Task: estimate the r²SCAN result for ZrCu8Cd3 [R3m].
Answer: cell volume per atom 14 A^3/atom

Task: estimate the HSE06+D3 result for Sn4GeTe4Se [R3m].
Answer: cell volume per atom 29 A^3/atom

Q: What does r²SCAN+rVV10 give for SbSi2Te4 [C2/m]?
A: The cell volume per atom is 29 A^3/atom.

Q: What does r²SCAN give for Hf2Ti3Ge4 [Pnma]?
A: The cell volume per atom is 17 A^3/atom.